crystal	symmetry	method	result
triclinic MnSb₃(PO₄)₆	P1, #1	r2SCAN+U shifted to the HSE06 gap	refractive index at 589 nm (at 57° from b) 1.64; refractive index at 589 nm (at 16° from c) 1.67; refractive index at 589 nm (at 15° from a) 1.68
monoclinic ThTa₂O₇	C2/m, #12	r2SCAN shifted to the HSE06 gap	refractive index at 589 nm (nearly perpendicular to the bc plane) 2.13; refractive index at 589 nm (at 9° from c) 2.20; refractive index at 589 nm (along b) 2.24